Calculated properties

With r2SCAN, we obtain for Hg₃Zn₃SeS₃Te₂ [Cm] an effective mass of electrons of 0.06 m_0.
Calculations on BaTiPt [P4/nmm] with PBEsol yield a formation enthalpy of -0.57 eV per atom.
Calculations on ordered ZrMoSi₀.₂₅Ge₀.₇₅ [Pm] with HSE06 (remark: doubtful: it includes the strain energy of another functional's geometry) yield a ΔE_mix vs. Pnma ZrMoSi and Pnma ZrMoGe of -0.669 meV/atom.
With r2SCAN+D3(BJ), we obtain for a sheet of PdNb2S4Se2 [C2/m] (1 layer) a N(E) within ~0.2 eV of E_F of 0.168 states/eV per atom.
Calculations on the (100) Y₅CS₅ surface [C2/m] (t_film = 5.7 Å) with r2SCAN+rVV10 (remark: doubtful: it includes the strain energy of another functional's geometry) yield a surface energy γ of 1.61 J/m2.
Calculations on a neutral Mn vacancy in Mn2Zr2CGe2 [I4/mmm] (35-atom cell) with r2SCAN yield a N(E) within ~0.4 eV of E_F of 0.465 states/eV per atom, a near-E_F spin polarization of -14.14 %, a net spin magnetic moment per cell of 29.89 μB and a maximum local spin moment of 3.151 μB.
Calculations on Hf₃Ni₂Ge₄ [C2/m] with HSE06 yield a N(E) within ~0.4 eV of E_F of 0.312 states/eV per atom.
Calculations on a Seᵢ⁰ center in ordered Cd₀.₈Hg₀.₂S₀.₄Se₀.₆ [Cm] (30-site supercell) with r2SCAN yield a maximum host-atom displacement Δr_max of 1.006 Å.
With r2SCAN+rVV10, we obtain for a P(Se) center in Cu₃NbSeTe₃ [R3m] (on 1 of 4 sublattice sites) a theoretical maximum gap around the Fermi energy of 1.084 eV and a theoretical energy gap between occupied and unoccupied states of 0.000 eV.
Calculations on an ultrathin sheet of PbMnBr₄ [P2/m] (thickness 1 layer) with HSE06+D3 yield a VBM depth below vacuum of 7.26 eV.
With MACE-MPA-0 (machine-learned potential), we obtain for NbCo₃Al₂ [P4/mmm] a formation enthalpy of -0.43 eV per atom.
With r2SCAN, we obtain for the (110) surface of MgLa2O4 [Cmce] (10.0 Å film) a surface energy γ of 1.40 J/m2.
With r2SCAN, we obtain for the (110) Zr₃Au₂In surface [P4/mmm] (t_film = 8.7 Å) a WF of 3.86 eV.
With HSEsol+SOC, we obtain for Sr3LiAu2Sn3 [R32] a N(E) within ~0.4 eV of E_F of 0.261 states/eV per atom.
Calculations on WRu₂Si [P4/mmm] with HSE06 yield a N(E) within ~0.2 eV of E_F of 0.372 states/eV per atom and a mean Fermi velocity ⟨v_F⟩ of 7.286 10⁵ m/s.
Calculations on a neutral Zr-on-Ti antisite (site 2 of 2) in ZrTi2Sn2S10 [P3m1] (45-atom cell, from the pure elements) with vdW-DF (remark: doubtful: it includes the strain energy of another functional's geometry) yield a formation energy E_f of -0.76 eV.